Q: What does hybrid DFT (HSE06) give for the (0001) surface of AuPt3Sb8 [R-3] (film 3.8 angstroms in thickness) (remark: doubtful)?
A: The N(E) within ~0.2 eV of EF is 0.396 states/eV per atom.

Q: What does DFT (r2SCAN) give for TiBa2Se4 [I4/mmm]?
A: The formation energy from the elements is -1.91 eV atom⁻¹.

Q: What does hybrid DFT (HSE06) give for the (010) surface of Cs3IrF6 [C2/m] (12.8 Å film)?
A: The calculated lowest direct bandgap is 3.444 eV.

Q: What does DFT (PBEsol) give for a neutral Co_Pd center in PdCo3Ti4 [R-3m] (32-atom supercell, referenced to the pure elements)?
A: The ΔEf is 0.03 eV.

Q: What does DFT (r2SCAN) give for the (010) surface of TlF3 (thallium(III) fluoride) [Pnma] (film 10.6 angstroms in thickness)?
A: The EA is 7.76 eV.

Task: estimate the DFT (r2SCAN) result for a neutral C vacancy (site 3 of 4) in Hf6NbC7 [R-3m] (42-atom cell).
Answer: mean radial displacement of the defect's first coordination shell (positive outward) 0.100 angstrom and largest host-atom relaxation distance 0.104 angstrom

Q: What does rev-vdW-DF2 give for Y6Si2CI6 [C2/m]?
A: The cell volume per atom is 30.1 Å³ per atom.

Q: What does MACE-MPA-0 (machine-learned potential) give for the (110) surface of MgTaPt2 [P4/mmm] (6.1 Å film)?
A: The surface energy is 1.72 J/m2.

Q: What does hybrid DFT (HSE06) give for the (10-11) surface of AgPd2Y4 [R-3m] (film 4.2 angstroms in thickness)?
A: The calculated E_gap is 0.00 eV.

Task: estimate the rMS-RPBEl result for the (0001) surface of V3C2 [R-3c] (film 9.1 angstroms in thickness).
Answer: N(E) within ~0.2 eV of EF 0.775 states/eV per atom

Q: What does SevenNet-l3i5 (machine-learned potential) give for the (110) surface of α-zirconium monosilicide [Pnma] (film 8.3 angstroms in thickness)?
A: The surface energy is 1.78 J/m2.

Q: What does TM give for the (010) surface of SrTiO3 (strontium titanate) [P21/m] (film 3.8 angstroms in thickness) (remark: doubtful: it includes the strain energy of another functional's geometry)?
A: The surface energy is 0.82 J/m2.

Q: What does DFT (r2SCAN) give for the (101) surface of PdNiSn4 [P4/mmm] (3.7 Å film)?
A: The surface energy is 0.66 J/m2.

Q: What does DFT (r2SCAN) give for a neutral As vacancy in UAsS [P4/nmm] (24-atom cell, from the pure elements)?
A: The ΔEf is 1.40 eV.

Q: What does r²SCAN+rVV10 give for a neutral V_In center (site 2 of 3) in ordered Sc0.375In0.375Ga0.25N [Cm] (48-atom supercell, referenced to the pure elements)?
A: The ΔEf is 5.06 eV.

Q: What does DFT (r2SCAN) give for a neutral H_i center in Ga2Cu3Sc [P63/mmc] (36-atom supercell, referenced to the pure elements)?
A: The ΔEf is -0.26 eV.